Within G0W0 from r²SCAN, AlCl₃ in C2/m, no. 12 is found to have a calculated smallest vertical QP gap minus fundamental QP gap (G₀W₀ without e–h interaction) of 0.09 eV.
TlTcO4 in I41/a was studied in G0W0 from r²SCAN, where its calculated smallest vertical QP gap minus fundamental QP gap (G₀W₀ without e–h interaction) equals 0.07 eV.